Calculated properties

Y2GeCl2 (R-3m) by r2SCAN+D4 → formation energy -2.0 eV per atom
trigonal RhPrBr (P-3m1, trigonal) by r2SCAN meta-GGA → formation energy -1.4 eV per atom
tetragonal Th5BS4 (I4/m, tetragonal) by r2SCAN meta-GGA → formation energy -1.7 eV per atom
Tm3B5O12 (Pmna) by r2SCAN meta-GGA → formation energy -3.2 eV per atom
TiTa2C2 (C2/c) by r2SCAN meta-GGA → formation energy -0.7 eV per atom
monoclinic Cu2Sr4O7 (P21/c, monoclinic) by HSE06 hybrid DFT → formation energy -1.9 eV per atom
orthorhombic Zn2BaO3 (Pna21, orthorhombic) by r2SCAN meta-GGA → formation energy -2.0 eV per atom
Sr2ZnSi (P21/m) by r2SCAN meta-GGA → formation energy -0.4 eV per atom